scalar-relativistic CCSD(T) run on pair of neutral P and Te atoms in vacuum, lowest electronic state found, relative to the separate atoms (remark: not checked against measurements) finished: interaction energy (1.6 Å apart) = 9.411 eV, interaction energy (1.8 Å apart) = 1.305 eV, interaction energy (2 Å apart) = -1.932 eV, interaction energy (2.2 Å apart) = -2.861 eV
r2SCAN run on amorphous indium-zinc oxide (1:3 In:Zn), O atom (bonded to 1 In and 3 Zn; 2.99 Å from the defect) at interstitial H (charge -1; as a hydroxyl; nearest metals In at 2.3 Å, Zn at 2.4 Å, Zn at 2.6 Å, In at 2.7 Å and Zn at 2.7 Å) (remark: not checked against measurements; a learned potential made the glass; it may ionize in a larger cell; metals trap two of the electrons, and in HSE06 such forms are almost never as stable as charge +1; without the cell's charged background, about 0.2 eV higher per unit of positive charge; with the core hole its sign may differ) finished: initial-state O 1s binding-energy shift (relative to its element's mean in the defect-free film) = 0.24 eV, initial-state O 1s binding-energy shift (relative to the same atom without the defect) = 0.27 eV
r²SCAN on r²SCAN+rVV10 geometries run on clean a-InGaZnO₄ slab, surface O atom (bonded to Ga, Zn and In, and to In of the adsorbate; 1.8 Å below the adsorbate-free surface's top heavy atom) beside intact adsorbed InCl3, coverage 0.86 per nm² (remark: one small patch, and a learned potential made the glass) finished: Bader charge of O (ground state) = -1.29 e, Bader charge of O (with the core hole, counting its charge) = -0.81 e
PBEsol run on polar orthorhombic (Pca21) ZrO2 with Sc on 6.25% of the cation sites and compensating vacancies on 1.56% of the O sites, (001) film at -1% biaxial strain, one quasi-random Zr30Sc2O63 cell (remark: not checked against measurements) finished: mean static permittivity (at fixed strain) = 25.3, static permittivity normal to the film (at fixed strain) = 27.8, mean optical permittivity = 5.46, static permittivity along the long axis a (at fixed strain) = 21.6, static permittivity along b (at fixed strain) = 26.5, static permittivity along the polar axis c (at fixed strain) = 27.8
r²SCAN+rVV10 run on amorphous SiO₂ with 4.1 OH groups/nm², surface O atom (bonded to H and Si, and to Hf of the adsorbate; donating an H bond to O; 1.2 Å below the adsorbate-free surface's top heavy atom; one of 2 alike) beside intact adsorbed HfBr4, coverage 0.69 per nm² (remark: one small patch, and a learned potential made the glass; the surface is metastable, as it has a lower form) finished: bond length O-H = 0.98 Å, bond length O-Si = 1.67 Å, bond length O-Hf (to the adsorbate) = 2.32 Å, hydrogen-bond length from H to its acceptor (donated to O) = 1.99 Å
r²SCAN-D4/SMD//B3LYP-D4 run on aqueous Ge-H scission on germanium (Ge(GeH₃)₂(OH)-H cluster) with F⁻ as the etching species, 3 further explicit waters, etchant at 1 mol/L, direct path with no adduct (remark: this method missed its lab check; the change with temperature is unreliable; rough, as its top isn't a saddle; ωB97M-V's barriers for Ge and SiGe are far above those from measured etch rates) finished: log10 of the Eyring rate per bond in s⁻¹ (80 °C, 1 mol/L of etchant) = -8.9
DD-r²SCAN run on diamond cubic elemental silicon in Fd3̄m, tellurium on a lattice site (Te_{Si}), net spin 0 μB at charge +2 and 1 μB at charge +1 (remark: such values missed their lab check) finished: vertical emission energy if radiative (electron capture at charge +2) = 0.45 eV, vertical photoionization energy (electron release from charge +1) = 0.51 eV, vertical emission energy if radiative (hole capture at charge +1) = 0.64 eV, vertical photoionization energy (hole release from charge +2) = 0.70 eV
rev-vdW-DF2 run on a bilayer of α-In2Se3-type Ga2Se3 (fourfold side down) on α-In2Se3-type Ga2Se3 (fourfold side up) in AcBbA BaAcB stacking, sites lettered from the bottom, anions in capitals (remark: not checked against measurements) finished: valence band maximum relative to the vacuum above = -6.174 eV, conduction band minimum relative to the vacuum above = -5.475 eV
r²SCAN+rVV10 run on cluster of 5 Ti atoms on a single layer of 1T-HfS₂, lowest flat-lying form finished: shortest Ti-Ti distance within the cluster = 2.97 Å, shortest distance to a surface S atom = 2.25 Å, net Bader charge on the cluster = 5.22 e, net Hirshfeld spin moment on the cluster = 3.6 μB, adhesion energy against the free cluster frozen in this shape (positive if bound) = 13.91 eV
rev-vdW-DF2 run on reaction ZrCl4* → ZrCl3* + Cl* on Si-terminated ZrSi2(021) (axes c < a < b) (remark: this method puts whole depositions too far uphill) finished: reaction energy (each species adsorbed separately) = -0.67 eV
r2SCAN run on ZrO2 in Pca21, Ce on Zr's site finished: Bader charge of the Ce atom (defect charge +2) = 2.41 e, Bader charge of the Ce atom (defect charge 0) = 2.41 e, Bader charge of the Ce atom (defect charge -1) = 2.15 e
HSE06 (relaxed in HSE06) run on hydrogen interstitial defect in amorphous In-Ga-Zn oxide of metal composition In:Ga:Zn = 1:2:1, 171-atom sample no. 5, Fermi level at the conduction band minimum, against ½H2 (remark: a learned potential made the glass; the activation energy is too high, to judge by measurements; the highest saddle's energy is only estimated) finished: lowest formation energy plus long-range migration barrier (charge +1) = 0.58 eV